Calculated properties

Crystal	Symmetry	Theory	Result
Hf3Zr7TlC9Sb	P3m1	r2SCAN	V/N 14.7 Å^3/atom
K2Mo3O10	C2/c	r2SCAN	shear modulus 10 GPa; modulus of elasticity in tension 27 GPa